Simulation summary

Formula  Symmetry  Method  Result
AlCuF6  No. 147  SCAN+rVV10  largest on-site spin moment 1.128 Bohr magnetons
AgCoIrTi  No. 93  DFT-PBEsol  volume 14.1 A^3/atom